Q: What does learned potential, on a structure that it relaxed and DFT didn't give for the (100) surface of Hf3Zr6N [Cmc21, No. 36] (slab: large)?
A: The F adsorption energy from a machine-learned potential (geometry optimized with that potential, not DFT) is -2.396 eV.

Q: What does learned potential, on a structure that it relaxed and DFT didn't give for the (100) surface of BaSrZr2O6 [Imm2, No. 44]?
A: The F adsorption energy from a machine-learned potential (geometry optimized with that potential, not DFT) is 0.129 eV.

Task: estimate the learned potential, on a structure that it relaxed and DFT didn't result for the (001) surface of Ti3Cu4 [I4/mmm, No. 139] (slab: large).
Answer: F adsorption energy from a machine-learned potential (geometry optimized with that potential, not DFT) -1.109 eV

Q: What does learned potential, on a structure that it relaxed and DFT didn't give for the (001) surface of BaNb7O9 [P4/mmm, No. 123] (slab: large)?
A: The F adsorption energy from a machine-learned potential (geometry optimized with that potential, not DFT) is -1.486 eV.